Calculated properties

* Bi2SO5 (space group P-1, no. 2): r2SCAN+rVV10 calculated electronic band gap 1.8 eV
* GdB2C (space group Pmma): r2SCAN calculated electronic band gap 0.0 eV
* Co3B2 (space group Cmmm): r2SCAN largest atomic magnetic moment 1.71 μ_B, saturation magnetization 1.01 T, magnitude of the spin polarization at the Fermi level 28 %, ferromagnetic stabilization energy relative to the lowest competing magnetic order 22 meV per magnetic atom
* manganese aluminum (MnAl) (space group I41/amd, no. 141): r2SCAN volume 14 Å^3/atom
* IrSF (space group R-3, no. 148): r2SCAN+rVV10 magnetic moment 0.0 Bohr magnetons per atom
* (111) Ba2Ge surface (space group Fm-3m, no. 225): r2SCAN VBM depth below vacuum 2.0 eV
* BiNiO2F (space group Cc, no. 9): HSE06 calculated smallest direct band-gap energy Eg,dir 3.57 eV
* AlHfVO6 (space group P2/c, no. 13): r2SCAN heat of formation -3.1 eV atom⁻¹